First-principles data

Formula & Space group & Method & Atomic volume [Å3/atom] \\
\hline
Rh2NbGa & Fm-3m & r2SCAN meta-GGA & 14.9 \\